Within DFT-HSE06, CsGaOI2 in Pbcm is found to have a calculated smallest direct gap of 3.90 eV.